First-principles data

crystal; symmetry; case; theory; remark; surface energy [J/m²]
Sc4RhCu2Ga; R-3m; (10-10) surface, 6.6 Å film; PET-OMat-S (machine-learned potential); -; 1.39
BaSrBiAt(11-20) surface; R3m, No. 160; 10.0 Å thick film; PET-MAD-S 1.6 (machine-learned potential); -; 0.48
CoPd4Al5(101) surface; P4/mmm, No. 123; 5.8 Å thick film; SevenNet-0 (machine-learned potential); -; 1.68
Sr2PtZn(100) surface; P21/m, No. 11; 17.3 Å thick film; r²SCAN+SOC; -; 0.57
CoNiZnGe(110) surface; F-43m, No. 216; 8.1 Å thick film; HSE06 hybrid DFT; doubtful: it includes the strain energy of another functional's geometry; 1.18
SrMg2In6; Immm; (100) surface, 8.9 Å film; MACE-MPA-0 (machine-learned potential); -; 0.50
Ag2GeS3; P21/c; (010) surface, 9.7 Å film; TM; doubtful: it includes the strain energy of another functional's geometry; 0.25
NbRuCu(110) surface; I4mm, No. 107; 6.8 Å thick film; BEEF-vdW; doubtful: it includes the strain energy of another functional's geometry; 2.00
SrRuPF(100) surface; P4/nmm, No. 129; 10.0 Å thick film; r2SCAN meta-GGA; -; 1.31
HfIrIn(10-10) surface; P-62m, No. 189; 22.1 Å thick film; r2SCAN meta-GGA; -; 1.90
Ta2RuN3(10-10) surface; P-62m, No. 189; 17.7 Å thick film; GGA-PBEsol; -; 3.30
V4NiGa(010) surface; Cmmm, No. 65; 12.4 Å thick film; r²SCAN+SOC; doubtful: it includes the strain energy of another functional's geometry; 3.51
Hf2CuSi4; Cmcm; (001) surface, 7.3 Å film; GGA-PBEsol; -; 2.03
Nb2Co3Sn(10-10) surface; P63/mmc, No. 194; 12.9 Å thick film; r²SCAN+rVV10; -; 2.98
SrMgIn3(100) surface; I-4m2, No. 119; 9.3 Å thick film; GGA-PBEsol; -; 0.75
BaCaSb(001) surface; P4/nmm, No. 129; 17.6 Å thick film; HSE12s; doubtful: it includes the strain energy of another functional's geometry; 0.25